Calculated properties

Formula; Space group; Case; Functional; Remark; Total energy with respect to the I4mm-ordered phase [meV per atom]
KLaCrO4; Cmmm; Amm2 order with 67% unlike pairs; GGA-PBEsol; doubtful: it includes the strain energy of another functional's geometry; -6.272
YSc3InN5; Cmmm; -; revPBE; doubtful: it includes the strain energy of another functional's geometry; 5.225
YScInN3; Cmcm; -; GGA-PBEsol; -; 8.301
BaSrTi2O6; P4/mmm; P4/mmm order with 33% unlike pairs; GGA-PBE; doubtful: the cells may differ in a second way, such as a distortion that only some of them made, so their differences needn't come from the stated change; -1.581